First-principles data

r2SCAN gives orthorhombic InAsO$_4$ in Pbcn, #60 a magnetization M of 0.0 Bohr magnetons per atom.
HSE06 predicts that triclinic CaGe$_2$B$_2$O$_8$ in P-1, #2 has a calculated VBM–CBM gap of 5.7 eV.
HSE06 gives rhombohedral V$_3$MoO$_6$ in R3, #146 a volume per atom of 10 Å³ per atom.
r2SCAN predicts that Nb6Co16Ge7 in Fm-3m has a magnetization M of 0.0 Bohr magnetons per atom.
r²SCAN+U gives β-MoO$_3$ a surface oxygen vacancy formation energy of 2.23 eV.
r2SCAN predicts that orthorhombic NiIrSi in Pnma, #62 has a formation energy per atom of -0.6 eV/atom.
the study of doping limits (r²SCAN+rVV10, against HSE06's band edges) predicts that monoclinic Cu$_2$CdGeTeS$_3$ in Cm, #8 has an n-type doping limit below the conduction band minimum of 0.47 eV and a p-type dopability limit above the valence band edge of 0.10 eV.
r2SCAN predicts that the (001) surface of SrPd2Al in Pmmn has a surface energy of 0.6 J/m².
LDA predicts that orthorhombic La$_2$MoN$_3$ in Immm, #71 has a spin-fluctuation repulsion μ$_s$ of 0.16.
r²SCAN with spin-orbit coupling predicts that LuBi24Ga7O48 in Cm has a r²SCAN spin-splitting energy ΔE at the VBM of 0.000 meV, a coefficient of the k-linear term in the valence-band-edge spin splitting calculated with r2SCAN of 0.04 eV Å, a relative weight of the Rashba component in the r2SCAN valence-band-edge spin texture of 0.00 %, a r2SCAN spin splitting at the conduction band minimum of 152 meV and a CBM k-linear spin-splitting strength (r2SCAN+SOC) of 0.83 eV Å.
DD-RSH-CAM predicts that triclinic Al$_2$Si$_4$O$_{10}$(O$_2$) in P-1, #2 has a calculated VBM–CBM gap of 9.6 eV.
r²SCAN+rVV10 gives La4Mg3Ni2 in P2/m a volume per atom of 27 Å³ per atom.
r2SCAN predicts that cubic Laves phase ZrFe$_2$ has a formation energy per atom of -0.2 eV/atom. As measured, ZrFe2 (Fd-3m) has a formation enthalpy of -75 kJ/mol.
RPBE gives the monoclinic CuCd$_2$InSe$_4$ (3 1 -3) surface in Cm, #8 a surface energy of 0.2 J/m².
PBEsol gives tetragonal Zr$_3$GeO$_8$ in I-42m, #121 a magnetization M of 0.0 Bohr magnetons per atom.
HSE06 gives Pb6SiO8 in F-43m a HSE06 minimum same-k energy spacing from the lowest conduction band to the next near the conduction band minimum (up to 5 eV) of 0.77 eV.